First-principles data

Crystal & Space group & Case & Theory & Result \\
\hline
HgSrSi & P6_3/mmc & +1.6% uniaxial strain along [0001] & LDA & lowest optical phonon at the zone centre (negative if imaginary) 41.98 cm⁻¹ \\
Au4Sn3 & I4/mmm & - & PBEsol & lowest optical phonon at the zone centre (negative if imaginary) 22.33 cm⁻¹ \\
rutile-type ruthenium(IV) oxide & - & -0.75% biaxial strain in the (001) plane & PET-OMat-S (machine-learned potential) & lowest optical phonon at the zone centre (negative if imaginary) 193.6 cm⁻¹ \\
K4SeSO6 & P3m1 & -2% biaxial strain in the (0001) plane & r2SCAN & lowest optical phonon at the zone centre (negative if imaginary) -60.21 cm⁻¹; mean electronic relative permittivity 2.480; long-wavelength refractive index (mean over directions) 1.575; birefringence (extraordinary less ordinary index) -0.041 \\
B2 MgAu & Pm-3m & +0.75% biaxial strain in the (001) plane & r2SCAN & lowest optical phonon at the zone centre (negative if imaginary) 196.8 cm⁻¹ \\
orthorhombic LaYO3 & Pnma & +2.4% biaxial strain in the (001) plane & PBEsol & lowest optical phonon at the zone centre (negative if imaginary) 78.79 cm⁻¹; mean electronic relative permittivity 4.637; long-wavelength refractive index (mean over directions) 2.153 \\
ZrSi4C5 & I-4 & - & PET-OMAD-S (machine-learned potential) & lowest optical phonon at the zone centre (negative if imaginary) 217.1 cm⁻¹ \\
AlGaZn2La & Imm2 & - & r2SCAN & lowest optical phonon at the zone centre (negative if imaginary) 86.01 cm⁻¹ \\